Computed values

Task: estimate the TPSS result for RuIrNi4Al2C in P4mm (1 + 1 superlattice).
Answer: 589 nm reflectivity 57.04 %, refractive index n (λ = 589 nm) 2.701, k (589 nm) 3.384, refractive index n (λ = 193 nm) 2.135 and k (193 nm) 1.919